Within HSE06 on r2SCAN geometries, an In atom (bonded to 5 O at 2.01 to 2.30 Å) in amorphous InGaZnO4 with a low mass density of 5.24 g cm⁻³ (quenched, defect-free, sample ID 6) (remark: such values missed their lab check, which had only other elements; a learned potential made the glass) is found to have a QCC C_Q for In-115 of -345 MHz.
Within r2SCAN meta-GGA, an In atom (bonded to 4 O and 1 H; to 5 O without the defect; 2.02 Å from the defect) at an O vacancy holding two H (charge 0; as two H on metals; the missing O was bonded to 4 In; nearest metals In at 1.9 Å, In at 2.2 Å, In at 2.4 Å, In at 2.4 Å and Ga at 3.4 Å) in In-Ga-Zn oxide (amorphous, 3:1:2 metal atomic ratio) (remark: such values missed their lab check, which had only other elements; a learned potential made the glass) is found to have a QCC C_Q for In-115 of 234 MHz and an EFG asymmetry parameter η of 0.51.
An In atom (bonded to 6 O; 3.75 Å from the defect) at an O vacancy holding two H (charge 0; as two H on metals; the missing O was bonded to 3 In and 1 Ga; nearest metals Ga at 1.9 Å, In at 2.2 Å, In at 2.3 Å, In at 2.5 Å and In at 3.4 Å) in a-In-Ga-O (cation ratio In:Ga = 2:1) was studied in HSE06 on r2SCAN geometries (remark: such values missed their lab check, which had only other elements; a learned potential made the glass), where its QCC C_Q for In-115 equals 133 MHz.
An In atom (bonded to 5 O at 2.08 to 2.21 Å) (the 3rd highest in coupling of 3 such) in amorphous In2O3 (defect-free, quenched sample 1) was studied in HSE06 on r2SCAN geometries (remark: such values missed their lab check, which had only other elements; a learned potential made the glass), where its QCC C_Q for In-115 equals -200 MHz.
Within r2SCAN with semicore states, an In atom (bonded to 5 O at 2.04 to 2.54 Å) in In-Ga-Zn oxide (amorphous, 1:3:2 metal atomic ratio) (quenched, defect-free, sample ID 4) (remark: such values missed their lab check, which had only other elements; a learned potential made the glass) is found to have a QCC C_Q for In-115 of -237 MHz.
Within r2SCAN with semicore states, an In atom (bonded to 5 O at 2.03 to 2.18 Å) in In-Ga-Zn oxide (amorphous, 5:1:6 metal atomic ratio) (quenched, defect-free, sample ID 4) (remark: such values missed their lab check, which had only other elements; a learned potential made the glass) is found to have a QCC C_Q for In-115 of 127 MHz.
Within HSE06 on r2SCAN geometries, an In atom (bonded to 5 O at 2.07 to 2.25 Å) in In-Ga-Zn oxide (amorphous, 1:1:2 metal atomic ratio) (quenched, defect-free, sample ID 6) (remark: such values missed their lab check, which had only other elements; a learned potential made the glass; the sign means little, as η is near 1) is found to have a QCC C_Q for In-115 of 223 MHz.
An In atom (bonded to 6 O; 3.60 Å from the defect) at interstitial H (charge -1; as a hydroxyl; nearest metals In at 2.6 Å, In at 2.8 Å, In at 2.8 Å, In at 2.9 Å and Ga at 3.0 Å) in a-In-Ga-O (cation ratio In:Ga = 3:1) was studied in LAK on r2SCAN geometries (remark: such values missed their lab check, which had only other elements; a learned potential made the glass; the structure isn't a minimum in HSE06; it may ionize in a larger cell; metals trap two of the electrons, and in HSE06 such forms are almost never as stable as charge +1; includes a lasting rearrangement of the glass), where its QCC C_Q for In-115 equals -183 MHz.
Within LAK on r2SCAN geometries, an In atom (bonded to 5 O; 2.80 Å from the defect) at interstitial H (charge -1; as a hydroxyl; nearest metals In at 2.4 Å, In at 2.7 Å, In at 2.7 Å, In at 2.8 Å and In at 3.0 Å) in a-In-Ga-O (cation ratio In:Ga = 1:2) (remark: such values missed their lab check, which had only other elements; a learned potential made the glass; it may ionize in a larger cell; metals trap two of the electrons, and in HSE06 such forms are almost never as stable as charge +1; includes a lasting rearrangement of the glass) is found to have a QCC C_Q for In-115 of -144 MHz.
Within HSE06 on r2SCAN geometries, an In atom (bonded to 5 O and 1 H; to 6 O without the defect; 1.93 Å from the defect) at an O vacancy holding one H (charge +1; as H on metal; the missing O was bonded to 1 In and 2 Zn; nearest metals Zn at 1.8 Å, In at 2.0 Å, Zn at 3.0 Å, Zn at 3.1 Å and Ga at 3.1 Å) in In-Ga-Zn oxide (amorphous, 1:1:4 metal atomic ratio) (remark: such values missed their lab check, which had only other elements; a learned potential made the glass) is found to have a QCC C_Q for In-115 of 85 MHz.
Within r2SCAN meta-GGA, an In atom (bonded to 5 O at 2.10 to 2.15 Å) in amorphous In-Ga-Zn oxide (In:Ga:Zn = 2:1:2) (defect-free, quenched sample 3) (remark: such values missed their lab check, which had only other elements; a learned potential made the glass) is found to have a QCC C_Q for In-115 of 205 MHz and an EFG asymmetry parameter η of 0.21.
An In atom (bonded to 6 O; 3.17 Å from the defect) at interstitial H (charge -1; as a hydroxyl; nearest metals Ga at 2.4 Å, In at 2.6 Å, In at 2.7 Å, In at 2.8 Å and In at 3.2 Å) in In-Ga-Zn oxide (amorphous, 4:1:1 metal atomic ratio) was studied in LAK on r2SCAN geometries (remark: such values missed their lab check, which had only other elements; a learned potential made the glass; metals trap two of the electrons, and in HSE06 such forms are almost never as stable as charge +1; includes a lasting rearrangement of the glass), where its QCC C_Q for In-115 equals -279 MHz.
Within r2SCAN meta-GGA, an In atom (bonded to 5 O; 3.83 Å from the defect) at interstitial H (charge -1; as H on metal; nearest metals Zn at 1.8 Å, Zn at 1.9 Å, In at 2.1 Å, Zn at 2.9 Å and Zn at 3.0 Å) in a-In-Zn-O (cation ratio In:Zn = 1:3) (remark: such values missed their lab check, which had only other elements; a learned potential made the glass; usually not the lowest form at this charge) is found to have a QCC C_Q for In-115 of 68 MHz and an EFG asymmetry parameter η of 0.82.
An In atom (bonded to 5 O at 2.08 to 2.23 Å) (the lower in coupling of 2 such) in In-Ga-Zn oxide (amorphous, 10:1:1 metal atomic ratio) (quenched, defect-free, sample ID 4) was studied in r2SCAN with semicore states (remark: such values missed their lab check, which had only other elements; a learned potential made the glass), where its QCC C_Q for In-115 equals -212 MHz.
An In atom (bonded to 6 O; 3.79 Å from the defect) at an O vacancy (charge +2; the missing O was bonded to 3 In and 1 Zn; nearest metals In at 2.3 Å, In at 2.7 Å, Zn at 2.7 Å, In at 2.8 Å and In at 3.4 Å) in In-Ga-Zn oxide (amorphous, 5:1:3 metal atomic ratio) was studied in LAK on r2SCAN geometries (remark: such values missed their lab check, which had only other elements; a learned potential made the glass; includes a lasting rearrangement of the glass; the sign means little, as η is near 1), where its QCC C_Q for In-115 equals 74 MHz.
Within r2SCAN meta-GGA, an In atom (bonded to 5 O and 1 H; to 5 O without the defect; 2.13 Å from the defect) at interstitial H (charge -1; as H on metal; nearest metals In at 1.7 Å, In at 2.1 Å, Zn at 2.5 Å, In at 3.2 Å and In at 3.4 Å) in In-Ga-Zn oxide (amorphous, 2:1:1 metal atomic ratio) (remark: such values missed their lab check, which had only other elements; a learned potential made the glass; usually not the lowest form at this charge; includes a lasting rearrangement of the glass) is found to have a QCC C_Q for In-115 of 299 MHz and an EFG asymmetry parameter η of 0.72.